Task: estimate the HSE06 result for Na_i in ordered In0.75Al0.25As in P-43m (alloy with ordered site occupancies) (remark: a lower state may be missing; this method missed its lab check).
Answer: highest stable charge 1 e and lowest stable charge 0.00 e

Q: What does LAK on r²SCAN geometries give for an O atom (bonded to 1 In and 3 Zn; 3.45 Å from the defect) at interstitial H (charge -1; as H on metal; nearest metals Zn at 1.7 Å, Zn at 1.7 Å, Zn at 1.8 Å, Zn at 2.8 Å and In at 3.2 Å) in amorphous In-Zn oxide (In:Zn = 1:2) (remark: such values missed their lab check; a learned potential made the glass; it may ionize in a larger cell; usually not the lowest form at this charge)?
A: The quadrupole coupling C_Q of ¹⁷O is -1.93 MHz.